Simulation summary

formula & symmetry & theory & energy of formation [eV/atom] \\
\hline
Y2SnS & I41/amd & PET-OMAD-S (machine-learned potential) & -1.41 \\